Computed values

We ran GGA-PBEsol on FeB-type HfSi(001) surface (space group Pnma) (10.4-Å-thick slab) and found that its N(E) within ~0.2 eV of EF is 0.624 states/eV per atom.
When a sheet of MoReS4 (space group Cc) (1 layer) is calculated with r²SCAN+D3(BJ), the N(E) within ~0.2 eV of EF is 0.567 states/eV per atom.
When ZrHf2C3 (space group P-3m1) is calculated with GGA-PBE, the N(E) within ~0.2 eV of EF is 0.142 states/eV per atom.
We ran PBE+D3(BJ) on an atomically thin sheet of TiSSe (space group P63mc) (layer count 1) and found that its N(E) within ~0.2 eV of EF is 0.260 states/eV per atom.
We ran optB88-vdW on a (100) film of Pt2Ni3 (about 8 Å thick ({211} on the underlying cubic axes), with Au for the outermost Pt) and found that its N(E) within ~0.2 eV of EF is 1.593 states/eV per atom, its spin polarisation near the Fermi level is -72.97 % and its largest single-site spin moment (m_max) is 0.734 μ_B.
We ran WC on L12 AuCu3 (space group Pm-3m) and found that its N(E) within ~0.2 eV of EF is 0.285 states/eV per atom and its mean Fermi velocity ⟨vF⟩ is 8.925 10⁵ m/s.
We ran GGA-PBEsol on PbAu2Ca2(100) surface (space group P4/mbm) (4.0-Å-thick slab) (remark: doubtful) and found that its N(E) within ~0.2 eV of EF is 0.604 states/eV per atom.
When a sheet of WTe2 (space group Pmn21) (1 layer) is calculated with DFT-LDA, the N(E) within ~0.2 eV of EF is 0.163 states/eV per atom.
When CrTiS4 (space group P2/m) is calculated with rev-vdW-DF2, the N(E) within ~0.2 eV of EF is 0.392 states/eV per atom, the spin polarisation near the Fermi level is 68.68 % and the largest single-site spin moment (m_max) is 2.202 μ_B.
We ran GGA-PBE on Pt3Co2Rh(101) surface (space group P4/mmm) (5.3-Å-thick slab) and found that its N(E) within ~0.2 eV of EF is 1.439 states/eV per atom, its spin polarisation near the Fermi level is -31.48 % and its largest single-site spin moment (m_max) is 2.067 μ_B.
When Pb2Al2ZrCa(100) surface (space group I4mm) (8.5-Å-thick slab) is calculated with DFT-LDA (remark: doubtful), the N(E) within ~0.2 eV of EF is 0.705 states/eV per atom.
We ran r²SCAN on a thin film exposing the (110) face of Al2NiCo (ca. 10 Å thick, outermost aluminum exchanged for indium) and found that its N(E) within ~0.2 eV of EF is 0.481 states/eV per atom.